Simulation summary

r²SCAN run on VCoRhZn intermetallic in F-43m finished: enthalpy of formation = -0.32 eV per atom
r²SCAN run on La2Au3Zn6 intermetallic in P-62m finished: enthalpy of formation = -0.49 eV per atom
r²SCAN run on AgPO2F2 in C2/c finished: enthalpy of formation = -2.06 eV per atom
r²SCAN+U run on RaNi2F6 (radium nickel fluoride) in P-31m finished: enthalpy of formation = -2.90 eV per atom
r²SCAN+rVV10 run on LaPb6O7Cl in C2/m finished: enthalpy of formation = -1.73 eV per atom
r²SCAN run on Y4InGa12 intermetallic in Im-3m finished: enthalpy of formation = -0.51 eV per atom
r²SCAN run on Ba3Au3Sn8 intermetallic in C2/m finished: enthalpy of formation = -0.50 eV per atom
r²SCAN run on CsKSnO3 (cesium potassium tin oxide) in Cmcm finished: enthalpy of formation = -1.77 eV per atom
r²SCAN run on Y2MnNi2 in Immm finished: enthalpy of formation = -0.30 eV per atom
r²SCAN+rVV10 run on C16H14CaO8 in C2/c finished: enthalpy of formation = -0.58 eV per atom
r²SCAN run on Ca2US4 (calcium uranium sulfide) in Pbam finished: enthalpy of formation = -2.16 eV per atom
r²SCAN run on La3Zn2As6 (lanthanum zinc arsenide) in C2/m finished: enthalpy of formation = -1.09 eV per atom
r²SCAN run on Cs2RbSnF6 in R-3m finished: enthalpy of formation = -2.83 eV per atom
r²SCAN+rVV10 run on RbNaIn2Br4 (rubidium sodium indium bromide) in P2/m finished: enthalpy of formation = -1.24 eV per atom
r²SCAN+rVV10 run on RaCaMgAs2 (radium calcium magnesium arsenide) in Cmc2_1 finished: enthalpy of formation = -1.26 eV per atom
r²SCAN run on Fe3Ga intermetallic in Pm-3n finished: enthalpy of formation = -0.05 eV per atom
r²SCAN run on Rb2AcPuO6 (rubidium actinium plutonium oxide) in Fm-3m finished: enthalpy of formation = -2.68 eV per atom
r²SCAN+U run on Ba3Fe2NpO9 (barium iron neptunium oxide) in P-3m1 finished: enthalpy of formation = -2.83 eV per atom
r²SCAN run on ScCuGa5 intermetallic in P4/mmm finished: enthalpy of formation = -0.30 eV per atom
r²SCAN run on Rh4Sr2GeSb3 in P-4m2 finished: enthalpy of formation = -0.77 eV per atom
r²SCAN run on Rb2SrRu2O7 (rubidium strontium ruthenium oxide) in I4/mmm finished: enthalpy of formation = -1.71 eV per atom
r²SCAN+U run on KFe(SeO4)2 in R-3 finished: enthalpy of formation = -1.23 eV per atom
r²SCAN run on Eu5Pd2 intermetallic in C2/c finished: enthalpy of formation = -0.47 eV per atom
r²SCAN run on Co2ZrSn in P63/mmc finished: enthalpy of formation = -0.31 eV per atom
r²SCAN run on La2Rh2Au intermetallic in Cmmm finished: enthalpy of formation = -0.80 eV per atom
r²SCAN run on Fe2CoPt8 intermetallic in C2/m finished: enthalpy of formation = -0.21 eV per atom
r²SCAN run on MgPu2O8 in C2/m finished: enthalpy of formation = -2.37 eV per atom
r²SCAN+rVV10 run on C10H18N2O8Zn in P2_1/c finished: enthalpy of formation = -0.54 eV per atom
r²SCAN run on Mn5Co8Ga3 intermetallic in R-3m finished: enthalpy of formation = -0.20 eV per atom
r²SCAN+rVV10 run on BaCeAg2Cl8 (barium cerium silver chloride) in P-1 finished: enthalpy of formation = -1.88 eV per atom
r²SCAN+rVV10 run on Ba(OH)2·H2O in Pmc2_1 finished: enthalpy of formation = -1.65 eV per atom [measured: Ba(OH)2(H2O) (phase not stated): formation enthalpy -299 kcal/mol, or -1.621 eV/atom (298 K)]
r²SCAN+rVV10 run on Cs2TaI6 (cesium tantalum iodide) in Fm-3m finished: enthalpy of formation = -1.13 eV per atom